Simulation summary

According to HSE06, TlBiHg2Br8 (space group P-1) has a theoretical monolayer band gap of 3.36 eV.
At the HSE06 level, F4O2RbRe (space group P-421m) shows a theoretical monolayer band gap of 5.07 eV.
At the r²SCAN+rVV10 level, GdISe (space group Pmmn) shows a theoretical monolayer band gap of 2.59 eV, a theoretical minimum direct band gap of the monolayer of 2.75 eV and a theoretical SOC-included band gap Eg of the monolayer of 2.37 eV.
According to HSE06, PuI2Br (space group Immm) has a theoretical monolayer band gap of 2.54 eV.
At the HSE06 level, La2OI3 (space group C2/m) shows a theoretical monolayer band gap of 1.29 eV.
At the HSE06 level, BrLaO7Pb6 (space group Cmcm) shows a theoretical monolayer band gap of 3.15 eV.
At the HSE06 level, CoF12Sb2 (space group P-1) shows a theoretical monolayer band gap of 4.85 eV.
At the HSE06 level, B6CdH12N4O10 (space group Fdd2) shows a theoretical monolayer band gap of 4.07 eV.